monoclinic HfO2 (P21/c), Si on Hf's site next to Ta on Hf's site, charge 0, spin 1/2, about C1 symmetry, nucleus: Ta with 7 O at 1.97 to 2.24 Å, part of the defect, 4.0 Å from the atom with the most spin; DD-PBE0 on HSE06 geometries (remark: transition-metal guests' couplings missed their lab check; the PAW potential made test molecules' isotropic parts too large; the isotropic part lacks core polarization); isotropic ¹⁸¹Ta hyperfine coupling a: -14.0 MHz